rhombohedral diantimony tritelluride, carbon dopant on an antimony site | r²SCAN+rVV10 | nearest-neighbour C–Te distance, charge state +1 2.08 Å | carbon displacement from the lattice site in the +1 charge state 1.39 Å | nearest-neighbour C–Te distance, charge state 0 2.09 Å | carbon displacement from the lattice site in the 0 charge state 1.41 Å | nearest-neighbour C–Te distance, charge state -1 2.10 Å | carbon displacement from the lattice site in the -1 charge state 1.50 Å